{"compound": "TaWRh4Ni2", "space_group": "Amm2", "system": "1 + 1 superlattice", "method": "r2SCAN-L", "remark": "doubtful: it includes the strain energy of another functional's geometry", "heat of formation [eV/atom]": -0.3}